B-doped silica glass with B/Si = 4/15 (simulated as Si$_{30}$B$_{8}$O$_{72}$), one He atom, at one cell's lowest site, centred 2.92 Å from the nearest atom of the undisturbed glass, closest contact He to O 2.93 Å, at rest
functional: r²SCAN+rVV10
remark: the glass is a bond-switching model
guest harm. vib. freq. (highest, glass fixed): 160 cm⁻¹
rigid-host harmonic frequency ω of guest mode 2 (in descending order of frequency): 100 cm⁻¹

amorphous phase of ZnSnO$_{3}$, one H2O molecule, at one cell's lowest site, centred 1.4 Å from the nearest atom of the undisturbed glass, closest contact H to O 1.35 Å, at rest
functional: r²SCAN+rVV10
remark: a learned potential made the glass; bonds of the glass change; for the intact gas, which may also react with the glass; the energy may include a settling of the glass
guest harm. vib. freq. (highest, glass fixed): 2420 cm⁻¹
rigid-host harmonic frequency ω of guest mode 2 (in descending order of frequency): 2040 cm⁻¹
3rd highest harmonic vibrational wavenumber of the guest in the rigid glass: 1630 cm⁻¹
4th highest guest harmonic frequency in the frozen-host approximation: 1230 cm⁻¹
5th highest guest harmonic frequency in the frozen-host approximation: 1080 cm⁻¹
6th highest guest harmonic frequency in the frozen-host approximation: 960 cm⁻¹

amorphous phase of La$_{2}$Si$_{2}$O$_{7}$, one Ne atom, at one cell's lowest site, centred 2.39 Å from the nearest atom of the undisturbed glass, closest contact Ne to O 2.57 Å, at rest
functional: r²SCAN+rVV10
remark: a learned potential made the glass
guest harm. vib. freq. (highest, glass fixed): 200 cm⁻¹
rigid-host harmonic frequency ω of guest mode 2 (in descending order of frequency): 150 cm⁻¹
3rd highest harmonic vibrational wavenumber of the guest in the rigid glass: 120 cm⁻¹

amorphous phase of LaAlO$_{3}$, one H2 molecule, at one cell's bottleneck, in a ring of 2 Al, 4 La and 6 O atoms, centred 1.61 Å from the nearest atom of the undisturbed glass, closest contact H to O 1.61 Å, at the transition state
functional: r²SCAN+rVV10
remark: a learned potential made the glass; bonds of the glass change; for the intact gas, which may also react with the glass
guest harm. vib. freq. (highest, glass fixed): 3620 cm⁻¹
rigid-host harmonic frequency ω of guest mode 2 (in descending order of frequency): 1350 cm⁻¹
3rd highest harmonic vibrational wavenumber of the guest in the rigid glass: 970 cm⁻¹
4th highest guest harmonic frequency in the frozen-host approximation: 810 cm⁻¹
5th highest guest harmonic frequency in the frozen-host approximation: 660 cm⁻¹